First-principles data

(10-1) monoclinic C16H10N4O8Zn2 surface [P2_1/c], outermost layer 2 O (out of H2O4), subsurface half a layer of C, H2O2 (out of H2O4) and CN by r2SCAN+rVV10 => computed gap at face 2.38 eV
(011) triclinic calcium tin fluoride CaSn2F6 surface [P-1], outermost layer SnF, subsurface F, F and CaF by r2SCAN+rVV10 => computed gap at face 3.66 eV
pseudowollastonite (CaSiO3) [C2/c], (112)-oriented surface, outermost layer O (out of SiO4), subsurface Ca (out of CaSi), O, half a layer of Ca2Si2O4, O, O, Si (out of CaSi), CaO2, SiO3 (out of SiO4) and Ca2SiO2 by r2SCAN meta-GGA => computed gap at face 4.20 eV
(001) monoclinic Cs2GeSe3 surface [C2/m], outermost layer Se, subsurface Cs by r2SCAN+rVV10 => computed gap at face 2.03 eV
Ba4CoNbO8 [Cmmm], (110) surface, ending in half a plane of Co over BaO by r2SCAN+U => computed gap at face 1.77 eV
(011) orthorhombic KAsO3 surface [P2_12_12_1], outermost layer KO, subsurface KO and O by r2SCAN meta-GGA => computed gap at face 4.07 eV
Ba2TiS4 [P21/m], (001) surface, ending in Ba over S by r2SCAN+rVV10 => computed gap at face 2.49 eV
(110) monoclinic AgAs3O8 surface [C2/m], outermost layer half a layer of AgAs, subsurface 2 O by r2SCAN meta-GGA => computed gap at face 0.26 eV
(0001) rhombohedral scandium chromium sulfide ScCrS3 surface [R-3], outermost layer Cr, subsurface 3 S by r2SCAN meta-GGA => computed gap at face 0.90 eV
(001) monoclinic C6H8CdN10O4 surface [C2/c], outermost layer H, subsurface H, C, half a layer of N, O, CNH, C, 2 N and H by r2SCAN+rVV10 => computed gap at face 4.41 eV
Y2AlCrO6 [P21/c], (10-1) surface, ending in 2 O over O by r2SCAN+U => computed gap at face 2.41 eV
(01-12) α-AlAsO4 surface, outermost layer O, subsurface O by r2SCAN meta-GGA => computed gap at face 4.62 eV
(01-12) rhombohedral barium rhenium sulfide Ba2Re6S11 surface [R-3c], outermost layer half a layer of S, subsurface BaS by r2SCAN meta-GGA => computed gap at face 0.45 eV
(010) triclinic barium molybdenum nitride Ba5Mo2N7 surface [P-1], outermost layer Ba, subsurface N by r2SCAN meta-GGA (remark: The ionisation energy lies outside the usual range, so it may be wrong) => computed gap at face 0.58 eV
(111) orthorhombic LaAuOSe surface [Cmme], outermost layer half a layer of Au, subsurface Se by r2SCAN meta-GGA => computed gap at face 1.14 eV
La5MgRe3O16 [P-1], (112) surface, ending in 2 O over O by r2SCAN meta-GGA => computed gap at face 0.50 eV
(103) tetragonal Ba2Ag2NiO2Se2 surface [I4/mmm], outermost layer half a layer of OSe2, subsurface BaAg by r2SCAN meta-GGA => computed gap at face 0.39 eV
(001) tetragonal barium gold selenide BaAu2Se2 surface [I4_1/amd], outermost layer half a layer of Au, subsurface Se by r2SCAN+rVV10 => computed gap at face 1.07 eV
(001) triclinic C2H5KN3O3PS2 surface [P-1], outermost layer H, subsurface HS by r2SCAN+rVV10 => computed gap at face 3.69 eV
(210) rock-salt SrO surface, outermost layer SrO, subsurface SrO by r2SCAN meta-GGA => computed gap at face 2.80 eV
(001) orthorhombic europium palladium hydride Eu2PdH4 surface [Pnma], outermost layer EuPdH, subsurface H by r2SCAN meta-GGA => computed gap at face 0.47 eV
(110) monoclinic C12H12Cl4Cu2N6 surface [C2/c], outermost layer H, subsurface H (out of CH2), N, H, CH (out of CH2), C and 2 C by r2SCAN+rVV10 => computed gap at face 1.23 eV
(10-1) monoclinic SrCuSbOSe2 surface [P2_1/m], outermost layer Cu, subsurface Se by r2SCAN meta-GGA => computed gap at face 1.14 eV
(0001) rhombohedral lithium lead oxide Li8PbO6 surface [R-3], outermost layer 3 Li, subsurface 3 O by r2SCAN meta-GGA => computed gap at face 2.93 eV
(101) monoclinic barium indium phosphide Ba3In2P4 surface [C2/c], outermost layer In, subsurface P by r2SCAN+rVV10 => computed gap at face 1.48 eV
(210) orthorhombic BaSeO4 surface [Pnma], outermost layer O, subsurface O and 2 O by r2SCAN meta-GGA => computed gap at face 4.35 eV
SrPdF4 [I4/mcm], (100) surface, ending in 2 F over SrPd by r2SCAN meta-GGA => computed gap at face 1.68 eV
Lu2Si2O7 [P21/c], (001) surface, ending in half a plane of O over Si, O, Lu, O, O, O, Lu, O, Si and 2 O by r2SCAN meta-GGA => computed gap at face 4.30 eV
triclinic VO(S2O7)(SO4) [P-1], (010)-oriented surface, outermost layer O, subsurface O and O by r2SCAN+rVV10 => computed gap at face 0.23 eV
(010) monoclinic CuGaTeSe surface [Cc], outermost layer GaTeSe, subsurface Cu by r2SCAN+rVV10 => computed gap at face 0.67 eV
(10-1) monoclinic Na2CaP2S6·8H2O surface [C2/c], outermost layer 4 H, subsurface S by r2SCAN+rVV10 => computed gap at face 3.69 eV
(101) orthorhombic NaBC4O8 surface [Cmcm], outermost layer 2 O, subsurface 2 O and 2 C by r2SCAN meta-GGA => computed gap at face 3.91 eV